DFT results

FePt3Ga (C2/c), (010) surface, 14.5 Å film / DFT-HSE06 (remark: doubtful: it includes the strain energy of another functional's geometry) / γ_surf: 1.91 J m-2
orthorhombic CrRu₂ (Pnma, no. 62), (100) facet, 5.1 Å thick layer / DFT-PBEsol / γ_surf: 3.21 J m-2
Ti4GaC2Se (P-6m2), (11-20) surface, 7.8 Å film / r2SCAN+D3(BJ)-ATM / γ_surf: 2.39 J m-2
rhombohedral CaO₃Sn (R3̄, no. 148), (101̄1) facet, 4.5 Å thick layer / DFT-PBEsol / γ_surf: 0.95 J m-2
orthorhombic CaMgP₂Sr (Cmc2₁, no. 36), (010) facet, 8.2 Å thick layer / DFT-PBEsol / γ_surf: 0.90 J m-2
triclinic Ag₂CoF₆Pd (P1̄, no. 2), (110) facet, 9.6 Å thick layer / DFT-PBEsol / γ_surf: 0.59 J m-2
hexagonal InMg₂Ru (P6₃/mmc, no. 194), (0001) facet, 8.3 Å thick layer / DFT-r2SCAN / γ_surf: 0.97 J m-2
monoclinic C₂OTi₃ (C2/m, no. 12), (010) facet, 13.6 Å thick layer / DFT-PBEsol / γ_surf: 2.66 J m-2
tetragonal Al₂InNi₃ (P4/mmm, no. 123), (101) facet, 11.1 Å thick layer / r2SCAN+rVV10 / γ_surf: 2.16 J m-2
hexagonal C₂Hf₄SeSn (P6̄m2, no. 187), (112̄0) facet, 8.4 Å thick layer / DFT-r2SCAN / γ_surf: 2.11 J m-2
tetragonal CrP (I4₁md, no. 109), (100) facet, 6.0 Å thick layer / PET-OMat-S (machine-learned potential) / γ_surf: 2.27 J m-2
orthorhombic Co₂SnZr₂ (Cmmm, no. 65), (110) facet, 3.7 Å thick layer / DFT-HSE06 (remark: doubtful: it includes the strain energy of another functional's geometry) / γ_surf: 1.90 J m-2